r²SCAN+rVV10 predicts that amorphous SiSeS (atomic ratio Si:Se:S = 40:52:8) (remark: a learned potential made the glass) has a mass per unit volume of 3.108 g/cc, a Young's modulus of elasticity of 20.0 GPa, a ⟨CN⟩ of 2.80, a mean bond distance of 2.286 Å and a ΔE_f of -0.357 eV per atom.
r²SCAN+rVV10 predicts that amorphous Zr18.5Hf13.4Al1.7O66.4 (remark: a learned potential made the glass) has a mass per unit volume of 7.035 g/cc, a Young's modulus of elasticity of 150 GPa, a mean number of nearest neighbours around a cation of 6.42, a mean bond distance of 2.114 Å and a ΔE_f of -3.67 eV per atom.
r²SCAN+rVV10 gives amorphous In15.5Zn14.7Sn10.6O59.2 (remark: a learned potential made the glass) a mass per unit volume of 6.477 g/cc, a Young's modulus of elasticity of 105 GPa, a mean number of nearest neighbours around a cation of 5.25, a mean bond distance of 2.084 Å and a ΔE_f of -1.71 eV per atom.
r²SCAN+rVV10 predicts that amorphous Ga15.8Sn9.6In9.2W2.2O63.2 (remark: a learned potential made the glass) has a mass per unit volume of 6.174 g/cc, a Young's modulus of elasticity of 110 GPa, a mean number of nearest neighbours around a cation of 5.25, a mean bond distance of 2.011 Å and a ΔE_f of -1.90 eV per atom.
r²SCAN+rVV10 predicts that amorphous In23.7Zn8.9Si7.6O59.8 (remark: a learned potential made the glass) has a mass per unit volume of 5.816 g/cc, a Young's modulus of elasticity of 96.2 GPa, a mean number of nearest neighbours around a cation of 5.02, a mean bond distance of 2.047 Å and a ΔE_f of -2.00 eV per atom.
r²SCAN+rVV10 gives amorphous AgSbSe (atomic ratio Ag:Sb:Se = 21:25:54) (remark: a learned potential made the glass) a mass per unit volume of 6.012 g/cc, a Young's modulus of elasticity of 27.7 GPa, a mean bond distance of 2.704 Å and a ΔE_f of -0.140 eV per atom.
r²SCAN+rVV10 predicts that amorphous Si20.9Ge10.8Al2O66.3 (remark: a learned potential made the glass) has a mass per unit volume of 2.767 g/cc, a Young's modulus of elasticity of 62.0 GPa, a mean number of nearest neighbours around a cation of 4.00, a mean bond distance of 1.669 Å and a ΔE_f of -2.56 eV per atom.
r2SCAN gives amorphous Co47Fe28B25 (remark: a learned potential made the glass) a mass per unit volume of 7.820 g/cc, a ⟨CN⟩ of 12.2, a mean bond distance of 2.406 Å and a ΔE_f of -0.00883 eV per atom.
r²SCAN+rVV10 predicts that amorphous Ta20.6Ti9.3O70.1 (remark: a learned potential made the glass) has a mass per unit volume of 6.767 g/cc, a Young's modulus of elasticity of 96.6 GPa, a mean number of nearest neighbours around a cation of 5.72, a mean bond distance of 1.956 Å and a ΔE_f of -3.10 eV per atom.
r²SCAN+rVV10 predicts that amorphous Hf22.1Zr7.5Al2.4Sc2O65.9 (remark: a learned potential made the glass) has a mass per unit volume of 8.037 g/cc, a Young's modulus of elasticity of 146 GPa, a mean number of nearest neighbours around a cation of 6.35, a mean bond distance of 2.101 Å and a ΔE_f of -3.68 eV per atom.
r²SCAN+rVV10 predicts that amorphous Al57Ca43 oxide (remark: a learned potential made the glass) has a mass per unit volume of 2.932 g/cc, a Young's modulus of elasticity of 96.1 GPa, a mean number of nearest neighbours around a cation of 4.94, a mean bond distance of 2.094 Å and a ΔE_f of -3.28 eV per atom.
r²SCAN+rVV10 gives amorphous Al21.3Mg17Si4.3O57.4 (remark: a learned potential made the glass) a mass per unit volume of 2.967 g/cc, a Young's modulus of elasticity of 122 GPa, a mean number of nearest neighbours around a cation of 4.51, a mean bond distance of 1.877 Å and a ΔE_f of -3.10 eV per atom.